Q: What does r²SCAN ΔSCF on r²SCAN+rVV10 geometries give for an O atom (in C5H7O2; bonded to C, and to Ir of the surface; O-C 1.25 Å, O-surface Ir 2.14 Å) of the adsorbed product of the step Cu(acac)2 → Cu(acac)* + acac* on clean Ir(111) surface (at a coverage of 0.98/nm²) (remark: its lab check passed, but had no case like this; the product may have lower forms)?
A: The core-level O 1s binding energy (from the Fermi level, calibrated to one measured line) is 531.30 eV.

Q: What does PBEsol ΔSCF on r²SCAN+rVV10 geometries give for a surface O atom (bonded to H and Ta, and to Mo of the adsorbate; 1.9 Å below the adsorbate-free surface's top heavy atom) beside intact adsorbed MoO2Cl2 on amorphous Ta2O5 with 4.7 OH per nm² (coverage 0.79 per nm²) (remark: its lab check passed, but had no case like this; one small patch, and a learned potential made the glass; the surface is metastable, as it has a lower form)?
A: The core-level O 1s binding energy (from the vacuum level of the adsorbate-free surface, calibrated to one measured line) is 536.95 eV and the core-level O 1s binding-energy shift (relative to the substrate's own line) is 1.61 eV.

Task: estimate the r²SCAN ΔSCF on r²SCAN+rVV10 geometries result for a surface O atom (bonded to 3 Hf; 3.9 Å below the adsorbate-free surface's top heavy atom) beside intact adsorbed NbCl5 on amorphous HfO2 with 6.7 OH groups/nm² (at a coverage of 0.84/nm²) (remark: its lab check passed, but had no case like this; one small patch, and a learned potential made the glass; a bond of the surface opens).
Answer: core-level O 1s binding energy (from the vacuum level of the adsorbate-free surface, calibrated to one measured line) 534.18 eV, core-level O 1s binding-energy shift (relative to the substrate's own line) -0.16 eV, initial-state part of the O 1s shift (relative to the substrate's own line) -0.22 eV and final-state (screening) part of the O 1s shift (relative to the substrate's own line) 0.06 eV

Task: estimate the RPBE ΔSCF on r²SCAN+rVV10 geometries result for an O atom (bonded to Ti of the surface) of adsorbed atomic O on (111) face of TiN with NH filling all positions of the missing next nitrogen layer (at a coverage of 1.08/nm²) (remark: its lab check passed, but had no case like this; an idealized termination; a bond of the surface opens).
Answer: core-level O 1s binding energy (from the Fermi level, calibrated to one measured line) 529.05 eV

Task: estimate the r²SCAN ΔSCF on r²SCAN+rVV10 geometries result for a surface O atom (bonded to H and Si, and to Ga of the adsorbate; donating an H bond to O; 0.1 Å below the adsorbate-free surface's top heavy atom) beside the adsorbed product of the step O-GaMe2* + NH3 → O-GaMe(NH2)* + CH4 (earlier: GaMe3 binds at O-H and loses Me as CH4) on hydroxylated α-cristobalite SiO2(101) (single silanols, 4.9 OH/nm²) (at a coverage of 0.61/nm²) (remark: its lab check passed, but had no case like this; the product may have lower forms).
Answer: core-level O 1s binding energy (from the vacuum level of the adsorbate-free surface, calibrated to one measured line) 539.41 eV, core-level O 1s binding-energy shift (relative to the substrate's own line) 1.44 eV, initial-state part of the O 1s shift (relative to the substrate's own line) 1.33 eV and final-state (screening) part of the O 1s shift (relative to the substrate's own line) 0.11 eV

Q: What does r²SCAN ΔSCF on r²SCAN+rVV10 geometries give for a surface O atom (bonded to H and Ga, and to Hf of the adsorbate; 0.9 Å below the adsorbate-free surface's top heavy atom) beside intact adsorbed Hf(NEtMe)4 on amorphous InGaZnO4 with 6.9 OH per nm² (coverage 0.43 per nm²) (remark: its lab check passed, but had no case like this; one small patch, and a learned potential made the glass; the surface is metastable, as it has a lower form; at best metastable, as a reacted form is lower)?
A: The core-level O 1s binding energy (from the vacuum level of the adsorbate-free surface, calibrated to one measured line) is 536.24 eV, the core-level O 1s binding-energy shift (relative to the substrate's own line) is 1.69 eV, the initial-state part of the O 1s shift (relative to the substrate's own line) is 0.54 eV and the final-state (screening) part of the O 1s shift (relative to the substrate's own line) is 1.15 eV.

Q: What does r²SCAN ΔSCF on r²SCAN+rVV10 geometries give for a surface O atom (bonded to Ge, and to Al of the adsorbate; 0.1 Å above the adsorbate-free surface's top heavy atom) beside the adsorbed product of the step O-H* + AlCl3 → O-AlCl2* + HCl on Ge(100)-(2×1), with one OH and one H on each dimer, and every OH on the same side of the row (coverage 0.78 per nm²) (remark: its lab check passed, but had no case like this; the product may have lower forms)?
A: The core-level O 1s binding energy (from the vacuum level of the adsorbate-free surface, calibrated to one measured line) is 534.65 eV.

Task: estimate the r²SCAN ΔSCF result for an added O atom (bonded to 1 Ti at 1.75 Å and 2 Zr at 2.30 to 2.38 Å; 2.5 Å into the monoclinic ZrO2(010) from the electrode's outer plane) at interstitial O (2.5 Å into the monoclinic ZrO2(010) from the electrode's outer plane) in a stack of O-enriched TiN(001)/monoclinic ZrO2(010)/TiN(001) heterostructure (O excess of 5.5 nm⁻²) (remark: atoms' shifts narrowly missed their lab check; one small model of the interface; includes a wider rearrangement of the stack; atoms move off their sites; the oxide's binding energies are probably too high).
Answer: core-level O 1s binding energy (from the Fermi level, calibrated to one measured line) 529.69 eV

Task: estimate the r²SCAN ΔSCF on r²SCAN+rVV10 geometries result for an O atom (in C4H10AlO; bonded to C and Al, and to Si of the surface) of reacted AlMe2(OiPr) (split into C4H10AlO (on Ge and Si) and CH3 (on Si)) on bare Si0.5Ge0.5(100), with buckled dimers (p(2×2)) (coverage 0.82 per nm²) (remark: its lab check passed, but had no case like this; one random arrangement of the alloy; other products may be lower).
Answer: core-level O 1s binding energy (from the vacuum level of the adsorbate-free surface, calibrated to one measured line) 538.06 eV

Q: What does HSE06 ΔSCF on r²SCAN+rVV10 geometries give for a surface O atom (bonded to H and Zn, and to In of the adsorbate; donating an H bond to O; 0.5 Å above the adsorbate-free surface's top heavy atom) beside the adsorbed product of the step O-H* + InEt3 → O-InEt2* + C2H6 on hydroxyl-covered wurtzite-type ZnO(0001) bearing 5.6 bridge-bonded OH groups per square nanometer (at a coverage of 0.92/nm²) (remark: its lab check passed, but had no case like this; the slab has an unscreened polarization field; the slab's own field lowers the top's lines by roughly 0.2 eV against the substrate's; the product may have lower forms)?
A: The core-level O 1s binding energy (from the vacuum level of the adsorbate-free surface, calibrated to one measured line) is 534.05 eV and the core-level O 1s binding-energy shift (relative to the substrate's own line) is 0.93 eV.

Q: What does r²SCAN ΔSCF on r²SCAN+rVV10 geometries give for a surface O atom (bonded to H and Zr, and to Zr of the adsorbate; 0.2 Å above the adsorbate-free surface's top heavy atom) beside intact adsorbed Zr(NMe2)4 on hydroxylated monoclinic ZrO2 (-111) facet with 4.5 μ-OH groups per nm² (at a coverage of 0.75/nm²) (remark: its lab check passed, but had no case like this; a bond of the surface opens)?
A: The core-level O 1s binding energy (from the vacuum level of the adsorbate-free surface, calibrated to one measured line) is 536.28 eV, the core-level O 1s binding-energy shift (relative to the substrate's own line) is 1.62 eV, the initial-state part of the O 1s shift (relative to the substrate's own line) is 0.72 eV and the final-state (screening) part of the O 1s shift (relative to the substrate's own line) is 0.90 eV.

Task: estimate the PBEsol ΔSCF on r²SCAN+rVV10 geometries result for an O atom (bonded to H and C, and to Ti of the surface; donating an H bond to F) of intact adsorbed EtOH on fluorinated anatase TiO2(101), with 5.2 terminal F and 5.2 bridging F per nm² (at a coverage of 0.86/nm²) (remark: its lab check passed, but had no case like this).
Answer: core-level O 1s binding energy (from the vacuum level of the adsorbate-free surface, calibrated to one measured line) 539.52 eV and core-level O 1s binding-energy shift (relative to the substrate's own line) 2.26 eV

Q: What does PBEsol ΔSCF on r²SCAN+rVV10 geometries give for an O atom (in C2H3O2; bonded to C, and to 2 Y of the surface) of reacted acetic acid (split into C2H3O2 (on Y) and H (on O)) on fluorinated bixbyite Y2O3(111), with 3.1 bridging F per nm² (coverage 0.52 per nm²) (remark: its lab check passed, but had no case like this; other products may be lower)?
A: The core-level O 1s binding energy (from the vacuum level of the adsorbate-free surface, calibrated to one measured line) is 536.69 eV and the core-level O 1s binding-energy shift (relative to the substrate's own line) is 2.47 eV.

Task: estimate the r²SCAN ΔSCF on r²SCAN+rVV10 geometries result for an O atom (bonded to 2 Si of the surface; one of 2 alike) of reacted RuO4 (split into HORu (with H from the slab, on C) and 3 × O (on Si)) on Si(111), with one CH3 on each top Si atom (coverage 0.87 per nm²) (remark: its lab check passed, but had no case like this; other products may be lower).
Answer: core-level O 1s binding energy (from the vacuum level of the adsorbate-free surface, calibrated to one measured line) 534.96 eV